Calculated properties

Within rev-vdW-DF2, SnGeS3 in P-31m (constrained to the SnGeSe3 lattice) is found to have a D(E) averaged from about 0.2 eV below to about 0.2 eV above E_F of 0.611 states/eV per atom.
Within DFT-PBEsol, Pd3Si in Pm-3m is found to have a C44 of 94.33 GPa, a Poisson's ratio (Hill) of 0.341, a speed of sound (longitudinal, polycrystalline) of 5.451 km/s, an isotropic aggregate V_S of 2.678 km/s and a θ_D from elastic constants of 372.3 K.